Computed values

* NaLiO2 [P-6m2, no. 187]: HISS average volume per atom 10.8 Å3/atom